a near-interfacial O_i defect in a heterostructure of a-Al2O3 on bixbyite In2O3(001) (2.7 Å into the amorphous Al2O3 from interface 2, bonded to 1 Al + 1 In + 1 O at charge +2, bonded to 3 Al at charge -2) was studied in r2SCAN (remark: one site in one model; shallow levels aren't counted; its depth differs with its charge), where its most stable charge state for EF at the bixbyite In2O3 VBM equals 2 e and its energetically favored defect charge for a Fermi energy at the bottom of the bixbyite In2O3 conduction band equals 0.00 e.